BaAg3Au [I4mm, #107]; r2SCAN; mean Bader charge (Ba): 1.35 e; mean Bader charge (Ag): -0.20 e; mean Bader charge (Au): -0.76 e
HfTaC [Pnma, #62]; r2SCAN; mean Bader charge (Hf): 1.33 e; mean Bader charge (Ta): 0.84 e; mean Bader charge (C): -2.17 e
ZnMoO4 [P21/c, #14]; r2SCAN; mean Bader charge (Zn): 1.46 e; mean Bader charge (Mo): 2.77 e; mean Bader charge (O): -1.06 e
BaNb2O6 [C2221, #20]; r2SCAN; mean Bader charge (Ba): 1.67 e; mean Bader charge (Nb): 2.86 e; mean Bader charge (O): -1.23 e
Ca2SiTe4 [Pnma]; r²SCAN+rVV10; mean Bader charge (Ca): 1.48 e; mean Bader charge (Si): 0.98 e; mean Bader charge (Te): -0.98 e
Zr5CuZn4 [P4/mmm, #123]; r2SCAN; mean Bader charge (Zr): 1.12 e; mean Bader charge (Cu): -1.21 e; mean Bader charge (Zn): -1.10 e
DyHg2 [P6/mmm, #191]; r2SCAN; mean Bader charge (Dy): 1.56 e; mean Bader charge (Hg): -0.78 e
MgRh4Se8 [F-43m]; r2SCAN; mean Bader charge (Mg): 1.62 e; mean Bader charge (Rh): 0.36 e; mean Bader charge (Se): -0.38 e
ZnMnAl4Se8 [P-4, #81]; r²SCAN+rVV10; mean Bader charge (Zn): 0.83 e; mean Bader charge (Mn): 1.13 e; mean Bader charge (Al): 2.22 e; mean Bader charge (Se): -1.36 e
Mn2ZnC [P63/mmc, #194]; r2SCAN; mean Bader charge (Mn): 0.82 e; mean Bader charge (Zn): -0.27 e; mean Bader charge (C): -1.38 e
C6H6N4O4 [Cc, #9]; r²SCAN+rVV10; mean Bader charge (C): 0.22 e; mean Bader charge (H): 0.31 e; mean Bader charge (O): -0.53 e; mean Bader charge (N): -0.27 e
BaInF5 [Pmc21, #26]; r2SCAN; mean Bader charge (Ba): 1.76 e; mean Bader charge (In): 2.19 e; mean Bader charge (F): -0.79 e
NiPSe [Pmn21]; r2SCAN; mean Bader charge (Ni): 0.33 e; mean Bader charge (P): -0.01 e; mean Bader charge (Se): -0.32 e
Cs3Np2OCl10 [C2/m, #12]; r²SCAN+U; mean Bader charge (Cs): 0.90 e; mean Bader charge (Np): 2.46 e; mean Bader charge (O): -1.03 e; mean Bader charge (Cl): -0.66 e
C4H15N9O12 [P-1, #2]; r²SCAN+rVV10; mean Bader charge (C): 0.75 e; mean Bader charge (H): 0.49 e; mean Bader charge (O): -0.63 e; mean Bader charge (N): -0.31 e
La21Fe8C12Bi7 [Fm-3m, #225]; r2SCAN; mean Bader charge (La): 1.44 e; mean Bader charge (Fe): 0.29 e; mean Bader charge (C): -1.70 e; mean Bader charge (Bi): -1.76 e
Tl4H4Te2O10·10H2O [P-1, #2]; r²SCAN+rVV10; mean Bader charge (Tl): 0.83 e; mean Bader charge (H): 0.63 e; mean Bader charge (Te): 3.41 e; mean Bader charge (O): -1.26 e
C10H11Cl2NO2 [Pc, #7]; r²SCAN+rVV10; mean Bader charge (C): 0.04 e; mean Bader charge (H): 0.07 e; mean Bader charge (O): -0.48 e; mean Bader charge (N): 0.38 e; mean Bader charge (Cl): -0.30 e
FrHS2O6F2 [C2/c, #15]; r2SCAN; mean Bader charge (Fr): 0.97 e; mean Bader charge (H): 0.68 e; mean Bader charge (S): 4.05 e; mean Bader charge (O): -1.38 e; mean Bader charge (F): -0.73 e
Cs3CuSn4 [Pmmn, #59]; r2SCAN; mean Bader charge (Cs): 0.73 e; mean Bader charge (Cu): -0.29 e; mean Bader charge (Sn): -0.47 e
HfRhPtIn [F-43m, #216]; r2SCAN; mean Bader charge (Hf): 1.83 e; mean Bader charge (Rh): -0.98 e; mean Bader charge (Pt): -1.43 e; mean Bader charge (In): 0.59 e
Ca2Rh3GaSi4 [P-4m2, #115]; r2SCAN; mean Bader charge (Ca): 1.40 e; mean Bader charge (Rh): -1.36 e; mean Bader charge (Ga): 0.13 e; mean Bader charge (Si): 0.28 e
Sm11Ni4In9 [Cmmm, #65]; r2SCAN; mean Bader charge (Sm): 1.27 e; mean Bader charge (Ni): -1.21 e; mean Bader charge (In): -1.01 e
Ba3YbRuIrO9 [P63mc, #186]; r2SCAN; mean Bader charge (Ba): 1.61 e; mean Bader charge (Yb): 2.08 e; mean Bader charge (Ru): 1.97 e; mean Bader charge (Ir): 1.76 e; mean Bader charge (O): -1.18 e
LaYMgZn [P4mm]; r2SCAN; mean Bader charge (La): 0.87 e; mean Bader charge (Y): 1.24 e; mean Bader charge (Mg): -0.52 e; mean Bader charge (Zn): -1.59 e
LiAl(SO4)2 [C2/m]; r2SCAN; mean Bader charge (Li): 0.93 e; mean Bader charge (Al): 2.63 e; mean Bader charge (S): 4.14 e; mean Bader charge (O): -1.48 e
TiMo2Te6 [C2/m, #12]; r²SCAN+rVV10; mean Bader charge (Ti): 1.48 e; mean Bader charge (Mo): 0.69 e; mean Bader charge (Te): -0.48 e
BaCuF6 [R-3m]; r2SCAN; mean Bader charge (Ba): 1.80 e; mean Bader charge (Cu): 1.81 e; mean Bader charge (F): -0.60 e
SrGd2PtO5 [P4/mbm]; r2SCAN; mean Bader charge (Sr): 1.62 e; mean Bader charge (Gd): 2.10 e; mean Bader charge (Pt): 0.69 e; mean Bader charge (O): -1.30 e
Zr2VMo3 [R-3m]; r2SCAN; mean Bader charge (Zr): 1.35 e; mean Bader charge (V): 0.26 e; mean Bader charge (Mo): -0.99 e
Sc4AsTe2S [P2/m, #10]; r2SCAN; mean Bader charge (Sc): 1.58 e; mean Bader charge (As): -1.94 e; mean Bader charge (Te): -1.33 e; mean Bader charge (S): -1.73 e
Rb2Cu3PdF12 [R-3m]; r²SCAN+U; mean Bader charge (Rb): 0.94 e; mean Bader charge (Cu): 1.46 e; mean Bader charge (Pd): 1.87 e; mean Bader charge (F): -0.68 e